According to ωB97M(2)//PBE0-D3(BJ), the gas-phase reaction Ge(OEt)4 + H2O → Ge(OH)(OEt)3 + EtOH (remark: not checked against measurements; the barrier from the reactants' complex may be much higher) has an activation enthalpy at 298 K (one step, from separated reactants) of 54.3 kJ/mol.
According to PBE0-D3(BJ), the gas-phase reaction Al(vinyl)Cl2 → AlHCl2 + C2H2 (remark: not checked against measurements; the saddle lies below the separated products) has an activation enthalpy at 298 K (one step) of 208.3 kJ/mol and an activation entropy at 298 K and 1 bar (one step) of -7 J/(mol K).
According to CCSD(T)//PBE0-D3(BJ), the gas-phase reaction SnCl3(NEtMe) → SnCl3(NHMe) + C2H4 (remark: not checked against measurements) has an activation enthalpy at 298 K (one step) of 272.9 kJ/mol.
According to PW6B95-D3(BJ)//ωB97X-D3(BJ), the gas-phase ligand-exchange reaction In(CH₃)₃ + Si₂H₆ → InH(CH₃)₂ + CH₃SiH₂SiH₃ (remark: not checked against measurements) has an activation enthalpy at 298 K (from separated reactants, singlet path) of 110.4 kJ/mol.